When MgMn3CrO8 (Cm) is calculated with r2SCAN+U and HSE06, the largest thickness-shear coupling k² is 0.5 %, the highest transverse thin-film piezoelectric coefficient e31,f is 0.29 C/m² and the energy-harvesting figure of merit FOM_max is 1.0 GPa.
We ran r2SCAN+rVV10 and r2SCAN on Sr₂CaP₄ (Fdd2) and found that its largest thickness-shear coupling k² is 0.3 %, its highest transverse thin-film piezoelectric coefficient e31,f is 0.13 C/m² and its energy-harvesting figure of merit FOM_max is 0.12 GPa.
When Mg₂CdZnSe₄ (I-42m) is calculated with r2SCAN+rVV10 and r2SCAN, the largest thickness-shear coupling k² is 2.1 %, the highest transverse thin-film piezoelectric coefficient e31,f is 0.21 C/m² and the energy-harvesting figure of merit FOM_max is 0.6 GPa.
We ran r²SCAN on Na₄Al₃Si₃O₁₂Cl (P-43n) and found that its largest thickness-shear coupling k² is 3.8 %, its highest transverse thin-film piezoelectric coefficient e31,f is 0.24 C/m² and its energy-harvesting figure of merit FOM_max is 1.4 GPa.
When BeGeN₂ (Pna2₁) is calculated with r²SCAN, the largest thickness-shear coupling k² is 0.2 %, the highest transverse thin-film piezoelectric coefficient e31,f is 0.24 C/m² and the energy-harvesting figure of merit FOM_max is 0.7 GPa.
When Sn₃GeO₅ (P2₁) is calculated with r²SCAN, the largest thickness-shear coupling k² is 5.2 %, the highest transverse thin-film piezoelectric coefficient e31,f is 0.85 C/m² and the energy-harvesting figure of merit FOM_max is 1.9 GPa.
When MgTe (F-43m) is calculated with r2SCAN+rVV10 and r2SCAN, the largest thickness-shear coupling k² is 1.8 %, the highest transverse thin-film piezoelectric coefficient e31,f is 0.15 C/m² and the energy-harvesting figure of merit FOM_max is 0.4 GPa.
We ran r2SCAN+rVV10 and r2SCAN on Ag₄HfTe₄ (I-42m) and found that its largest thickness-shear coupling k² is 2.8 %, its highest transverse thin-film piezoelectric coefficient e31,f is 0.21 C/m² and its energy-harvesting figure of merit FOM_max is 0.55 GPa.
We ran r²SCAN on ScGeTaO6 (P42nm) and found that its largest thickness-shear coupling k² is 2.0 %, its highest transverse thin-film piezoelectric coefficient e31,f is 0.78 C/m² and its energy-harvesting figure of merit FOM_max is 2.8 GPa.
We ran r2SCAN+U and HSE06 on BaNiF₅ (P2₁2₁2₁) and found that its largest thickness-shear coupling k² is 0.3 %, its highest transverse thin-film piezoelectric coefficient e31,f is 0.11 C/m² and its energy-harvesting figure of merit FOM_max is 0.16 GPa.
We ran r²SCAN on Zn₃BeS₄ (P-43m) and found that its largest thickness-shear coupling k² is 0.1 %, its highest transverse thin-film piezoelectric coefficient e31,f is 0.06 C/m² and its energy-harvesting figure of merit FOM_max is 0.04 GPa.
We ran r2SCAN and HSE06 on Gd3OsO7 (Amm2) and found that its largest thickness-shear coupling k² is 32.1 %, its highest transverse thin-film piezoelectric coefficient e31,f is 4.34 C/m² and its energy-harvesting figure of merit FOM_max is 31.9 GPa.
We ran r2SCAN+rVV10 and r2SCAN on ordered GaSb₀.₂₅As₀.₇₅ (P-43m) and found that its largest thickness-shear coupling k² is 0.8 %, its highest transverse thin-film piezoelectric coefficient e31,f is 0.24 C/m² and its energy-harvesting figure of merit FOM_max is 0.5 GPa.
We ran r²SCAN on GaIrS (Pmn21) and found that its largest thickness-shear coupling k² is 0.3 %, its highest transverse thin-film piezoelectric coefficient e31,f is 0.28 C/m² and its energy-harvesting figure of merit FOM_max is 0.36 GPa.
We ran r²SCAN on Zr2TiPt4Sb4 (I-42m) and found that its largest thickness-shear coupling k² is 0.1 %, its highest transverse thin-film piezoelectric coefficient e31,f is 0.09 C/m² and its energy-harvesting figure of merit FOM_max is 0.05 GPa.
When CdBe₂Se₃ (Fdd2) is calculated with r²SCAN, the largest thickness-shear coupling k² is 0.1 %, the highest transverse thin-film piezoelectric coefficient e31,f is 0.05 C/m² and the energy-harvesting figure of merit FOM_max is 0.04 GPa.